- AgP2 (P21/c): HSE06+D3(BJ) calculated band gap 1.30 eV